First-principles data

crystal  symmetry  case  functional  remark  result
SiO2 on (1-100) 4H-SiC  -  added Si atom (bonded to 1 O at 1.65 Å and 3 Si at 2.23 to 2.25 Å; 0.2 Å into the amorphous SiO2 from the interface) at Si on C's site (charge 0; 0.2 Å into the amorphous SiO2 from the interface) in a stack  r2SCAN ΔSCF on HSE06 geometries  atoms' shifts narrowly missed their lab check; one small model of the interface; the frozen core made Si's shifts 12% too large in test molecules; includes this model's interface dipole  core-level Si 2p binding-energy shift (relative to the mean line inside the 4H-SiC without the defect) -1.20 eV
Cu  Fm-3m  Co-F pair (Co on Cu's site and F on Cu's site), 108-site supercell, 4.61 Å apart, on lattice sites 4.37 Å apart, sharing no host neighbours  r²SCAN  -  change in the relaxation volume on pairing 0.0 Å³; largest displacement of a host atom 0.06 Å; Bader charge of Co 0.20 e; shortest Co-Cu distance 2.51 Å; displacement of Co off the lattice site 0.01 Å; Bader charge of F -0.75 e